AlCo₂Si₂ (P-3m1) by HSE06 => theoretical energy gap 0.0 eV
TiVCr2N4 (Pmmm), at 4 GPa by LAK => theoretical energy gap 0.0 eV
B₄Ta₃Ti (Pmm2) by HSE06 => theoretical energy gap 0.0 eV
C₃Ru₂Ta₂ (C2/m), lattice fixed to that of Cr₂Ta₂C₃ by HSE03 => theoretical energy gap 0.0 eV